[B2GP-PLYP-D3(BJ)//ωB97X-D3(BJ)] the gas-phase dissociative ionization e⁻ + Mn(MeCp)(CO)2 → Mn(MeCp)(CO) + CO⁺ + 2 e⁻ (remark: not checked against measurements; a ground state's spin is unsure; spin-contaminated): thermochemical threshold energy at 0 K = 15.77 eV
[PBE0-D3(BJ)//ωB97X-D3(BJ)] I⁻ production by DEA to gas-phase BiI2 with BiI as the neutral fragment (remark: not checked against measurements): thermochemical threshold energy at 0 K = -1.17 eV
[B2GP-PLYP-D3(BJ)//ωB97X-D3(BJ)] gas-phase dipolar dissociation e⁻ + MoF → Mo⁺ + F⁻ + e⁻ (remark: not checked against measurements): thermochemical threshold energy at 0 K = 8.45 eV
[CCSD(T)//ωB97X-D3(BJ)] dissociative electron ionisation of isolated SiH(NH2)3 (products: SiH(NH2)2, NH2⁺, 2 e⁻) (remark: not checked against measurements): thermochemical threshold energy at 0 K = 15.88 eV
[r2SCAN-D4//ωB97X-D3(BJ)] dissociative ionization of gaseous GeH(OH)3 to GeH(OH)2⁺ + OH + 2e⁻ by electron impact (remark: not checked against measurements): thermochemical threshold energy at 0 K = 11.87 eV
[B2GP-PLYP-D3(BJ)//ωB97X-D3(BJ)] electron-induced heterolytic cleavage SiF3(NH2) → SiF2(NH2)⁺ + F⁻ in the gas phase (remark: not checked against measurements): thermochemical threshold energy at 0 K = 11.13 eV
[ωB97M-V//ωB97X-D3(BJ)] gas-phase dissociative electron attachment e⁻ + GaMe(NH2)2 → Ga(NH2)2 + CH3⁻ (remark: not checked against measurements): thermochemical threshold energy at 0 K = 3.32 eV
[r2SCAN-D4//ωB97X-D3(BJ)] gas-phase dissociative ionization e⁻ + ScCl3(NHMe2) → ScCl2(NHMe2) + Cl⁺ + 2 e⁻ (remark: not checked against measurements): thermochemical threshold energy at 0 K = 18.45 eV
[CCSD(T)//ωB97X-D3(BJ)] gas-phase electron-impact dissociative ionization e + YCl3 → YCl2⁺ + Cl + 2e (remark: not checked against measurements): thermochemical threshold energy at 0 K = 11.94 eV
[r2SCAN-D4//ωB97X-D3(BJ)] gas-phase ion-pair formation e⁻ + InH3(SMe2) → InH3⁻ + Me2S⁺ + e⁻ (remark: not checked against measurements): thermochemical threshold energy at 0 K = 8.42 eV
[PBE0-D3(BJ)//ωB97X-D3(BJ)] gas-phase electron-impact dissociative ionization ZrF3 + e⁻ → F⁺ + ZrF2 + 2e⁻ (remark: not checked against measurements; a ground state's spin is unsure): thermochemical threshold energy at 0 K = 24.20 eV
[PBE0-D3(BJ)//ωB97X-D3(BJ)] the gas-phase dissociative ionization e⁻ + HfCl4(OMe2) → HfCl4 + Me2O⁺ + 2 e⁻ (remark: not checked against measurements): thermochemical threshold energy at 0 K = 10.28 eV
[B2GP-PLYP-D3(BJ)//ωB97X-D3(BJ)] the gas-phase dissociative electron attachment e⁻ + InMe(OMe)2 → InMe(OMe)⁻ + OCH3 (remark: not checked against measurements): thermochemical threshold energy at 0 K = 1.38 eV
[r2SCAN-D4//ωB97X-D3(BJ)] the gas-phase dissociative electron attachment e⁻ + ZnMeEt → ZnMe⁻ + C2H5 (remark: not checked against measurements): thermochemical threshold energy at 0 K = 1.91 eV
[ωB97M-V//ωB97X-D3(BJ)] electron-induced heterolytic cleavage HfCl3(OSiH3) → HfCl2(OSiH3)⁺ + Cl⁻ in the gas phase (remark: not checked against measurements): thermochemical threshold energy at 0 K = 8.98 eV
[B2GP-PLYP-D3(BJ)//ωB97X-D3(BJ)] gas-phase dissociative ionization e⁻ + SiMeCl → SiCl⁺ + CH3 + 2 e⁻ (remark: not checked against measurements): thermochemical threshold energy at 0 K = 10.32 eV
[CCSD(T)//ωB97X-D3(BJ)] gas-phase dissociative electron attachment e⁻ + InMe2(NH2) → InMe(NH2)⁻ + CH3 (remark: not checked against measurements; a structure keeps a stray imaginary mode): thermochemical threshold energy at 0 K = 1.19 eV
[ωB97M-V//ωB97X-D3(BJ)] Rh(CO)2⁻ formation by electron attachment to gas-phase RhCl(CO)2 with loss of a neutral chlorine atom (remark: not checked against measurements): thermochemical threshold energy at 0 K = 1.86 eV
[ωB97M-V//ωB97X-D3(BJ)] the gas-phase dissociative electron attachment e⁻ + InMe2(hfac) → InMe2⁻ + hfac, hfac: hexafluoroacetylacetonato (remark: not checked against measurements): thermochemical threshold energy at 0 K = 3.21 eV
[ωB97M-V//ωB97X-D3(BJ)] (CH3)2CHNHCH(CH2)CH3⁻ formation by electron attachment to gas-phase HNiPr2 with loss of a neutral hydrogen atom, parent molecule: diisopropylamine (remark: not checked against measurements): thermochemical threshold energy at 0 K = 3.94 eV
[B2GP-PLYP-D3(BJ)//ωB97X-D3(BJ)] the gas-phase dissociative ionization e⁻ + GaOCl → GaCl + O⁺ + 2 e⁻ (remark: not checked against measurements): thermochemical threshold energy at 0 K = 16.79 eV
[r2SCAN-D4//ωB97X-D3(BJ)] TiBr2⁻ formation by electron attachment to gas-phase TiClBr2 with loss of a neutral chlorine atom (remark: not checked against measurements; a ground state's spin is unsure): thermochemical threshold energy at 0 K = 3.12 eV
[CCSD(T)//ωB97X-D3(BJ)] O⁻ production by DEA to gas-phase WO2F with WOF as the neutral fragment (remark: not checked against measurements; some of this molecule's thresholds have a large triples correction): thermochemical threshold energy at 0 K = 5.74 eV
[CCSD(T)//ωB97X-D3(BJ)] gas-phase electron-impact dissociative ionization Si(CF3)2 + e⁻ → Si(CF3)⁺ (rearranged) + CF3 + 2e⁻ (remark: not checked against measurements): thermochemical threshold energy at 0 K = 9.55 eV
[B2GP-PLYP-D3(BJ)//ωB97X-D3(BJ)] gas-phase dissociative electron attachment e⁻ + MgCp(NHMe) → MgCp⁻ + NHMe (remark: not checked against measurements): thermochemical threshold energy at 0 K = 2.20 eV
[B2GP-PLYP-D3(BJ)//ωB97X-D3(BJ)] gas-phase dissociative ionization e⁻ + CMe4 → CH2tBu⁺ (rearranged) + H + 2 e⁻, parent molecule: neopentane (remark: this method's mean absolute error is over its lab check's limit): thermochemical threshold energy at 0 K = 10.71 eV
[PBE0-D3(BJ)//ωB97X-D3(BJ)] the gas-phase dissociative ionization e⁻ + MnH(CO) → Mn(CO)⁺ + H + 2 e⁻ (remark: not checked against measurements): thermochemical threshold energy at 0 K = 9.21 eV
[B2GP-PLYP-D3(BJ)//ωB97X-D3(BJ)] gas-phase electron-impact dissociative ionization VCl3(SH) + e⁻ → Cl⁺ + VCl2(SH) + 2e⁻ (remark: not checked against measurements): thermochemical threshold energy at 0 K = 16.42 eV
[r2SCAN-D4//ωB97X-D3(BJ)] the gas-phase dissociative ionization e⁻ + Zr(OMe) → Zr⁺ + OCH3 + 2 e⁻ (remark: not checked against measurements; an atom's spin-orbit lowering may be too small): thermochemical threshold energy at 0 K = 11.05 eV
[PBE0-D3(BJ)//ωB97X-D3(BJ)] the gas-phase dissociative ionization e⁻ + SnMe2(NMe2) → SnMe(NMe2) + CH3⁺ + 2 e⁻ (remark: not checked against measurements): thermochemical threshold energy at 0 K = 11.24 eV
[PBE0-D3(BJ)//ωB97X-D3(BJ)] gas-phase dissociative electron attachment e⁻ + TiCl4(NCMe) → TiCl3(NCMe) + Cl⁻, NCMe: acetonitrile (remark: not checked against measurements): thermochemical threshold energy at 0 K = -0.44 eV
[r2SCAN-D4//ωB97X-D3(BJ)] Cl⁻ production by DEA to gas-phase WF3Cl with WF3 as the neutral fragment (remark: not checked against measurements; a ground state's spin is unsure): thermochemical threshold energy at 0 K = 0.45 eV